First-principles data

## ErPO$_4$ [Cmcm]
GGA-PBEsol results
rise of pressure for each kelvin at fixed volume and 300 K by PBEsol: 2.76 MPa/K
spread of the thermal expansion among the three axes at 300 K by PBEsol: 11.0 10⁻⁶/K

## ε-Ti$_2$N [P4$_2$/mnm]
r2SCAN+rVV10 results
density: 4.98 g/cm³
energy above competing phases: -52 meV/atom
cohesive energy: 6.38 eV/atom
states at Fermi level: 0.45 per eV per atom
experiment: density 4.91 g/cm³ (X-ray density)

## Zr6RhBi2 [P-62m]
r²SCAN results
net magnetic moment: 0.00 μB/atom

## Sb$_3$AsO$_6$ [P$\bar{1}$]
r2SCAN+rVV10 results
change of the mean refractive index with pressure: 45.03 10⁻³ per GPa
largest stress-optic coefficient: 22.63 per TPa
largest acousto-optic figure of merit for longitudinal sound: 83.3 10⁻¹⁵ s³/kg
largest Brillouin figure n⁷p²/ρv: 1209.4 10⁻⁹ m² s/kg